DFT results

amorphous In-Ga-Zn-O (In:Ga:Zn = 3:2:1), O atom (bonded to 2 In and 1 Zn; 2.62 Å from the defect) at interstitial H (charge -1; as H on metal; nearest metals In at 1.9 Å, In at 1.9 Å, Zn at 2.7 Å, In at 3.2 Å and In at 3.3 Å)
functional: r²SCAN
remark: such values missed their lab check; a learned potential made the glass; usually not the lowest form at this charge
nuclear quadrupole coupling constant C_Q of ¹⁷O: 3.26 MHz
electric-field-gradient (EFG) asymmetry η: 0.34

amorphous InGaZnO4 of low density (5.53 g/cm³), O atom (bonded to 2 Ga and 1 Zn; 2.62 Å from the defect) at interstitial H (charge -1; as H on metal; nearest metals Ga at 1.7 Å, Ga at 2.0 Å, Zn at 2.9 Å, Ga at 2.9 Å and Ga at 3.4 Å)
functional: HSE06 on r2SCAN geometries
remark: such values missed their lab check; a learned potential made the glass; usually not the lowest form at this charge; includes a lasting rearrangement of the glass
nuclear quadrupole coupling constant C_Q of ¹⁷O: 4.89 MHz

amorphous In-Ga-Zn oxide (In:Ga:Zn = 5:1:3), O atom (bonded to 3 In and 1 Zn at 2.07 to 2.24 Å), defect-free, quenched sample 3
functional: r2SCAN with semicore states
remark: such values missed their lab check; a learned potential made the glass
nuclear quadrupole coupling constant C_Q of ¹⁷O: -0.96 MHz

amorphous Ga-Zn oxide (Ga:Zn = 2:1), O atom (bonded to 2 Ga and 1 Zn; 2.75 Å from the defect) (the lower in coupling of 2 such) at interstitial H (charge -1; as H on metal; nearest metals Ga at 1.6 Å, Zn at 1.8 Å, Ga at 2.9 Å, Ga at 3.2 Å and Zn at 3.2 Å)
functional: HSE06 on r2SCAN geometries
remark: such values missed their lab check; a learned potential made the glass; usually not the lowest form at this charge; includes a lasting rearrangement of the glass
nuclear quadrupole coupling constant C_Q of ¹⁷O: 4.43 MHz

amorphous In-Ga-Zn-O (In:Ga:Zn = 2:1:1), O atom (bonded to 1 In, 2 Ga and 1 Zn; to 1 In and 2 Ga without the defect; 3.40 Å from the defect) at an O vacancy (charge +2; the missing O was bonded to 2 Ga and 1 Zn; nearest metals Zn at 2.0 Å, Ga at 2.2 Å, Ga at 2.3 Å, Ga at 2.5 Å and Ga at 3.3 Å)
functional: HSE06 on r2SCAN geometries
remark: such values missed their lab check; a learned potential made the glass
nuclear quadrupole coupling constant C_Q of ¹⁷O: 3.60 MHz

amorphous In-Ga-Zn-O (In:Ga:Zn = 1:1:2), O atom (bonded to 4 Zn; 2.18 Å from the defect) at an O vacancy (charge 0; the missing O was bonded to 1 In, 1 Ga and 2 Zn; nearest metals Zn at 1.6 Å, In at 1.9 Å, Zn at 2.3 Å, Ga at 2.5 Å and Zn at 3.2 Å)
functional: r²SCAN
remark: such values missed their lab check; a learned potential made the glass; it may ionize in a larger cell; includes a lasting rearrangement of the glass
nuclear quadrupole coupling constant C_Q of ¹⁷O: 1.53 MHz
electric-field-gradient (EFG) asymmetry η: 0.47

amorphous In-Ga-Zn-O (In:Ga:Zn = 2:2:1), O atom (bonded to 2 In, 1 Ga and 1 Zn at 1.93 to 2.30 Å), defect-free, melt-quenched sample 6
functional: r²SCAN
remark: such values missed their lab check; a learned potential made the glass
nuclear quadrupole coupling constant C_Q of ¹⁷O: 2.14 MHz
electric-field-gradient (EFG) asymmetry η: 0.44

amorphous In-Ga-Zn-O (In:Ga:Zn = 3:1:1), O atom (bonded to 2 In and 2 Zn; 3.83 Å from the defect) at interstitial H (charge -1; as H on metal; nearest metals Ga at 1.7 Å, In at 1.8 Å, Zn at 2.7 Å, In at 3.2 Å and In at 3.3 Å)
functional: LAK on r2SCAN geometries
remark: such values missed their lab check; a learned potential made the glass; usually not the lowest form at this charge
nuclear quadrupole coupling constant C_Q of ¹⁷O: 3.98 MHz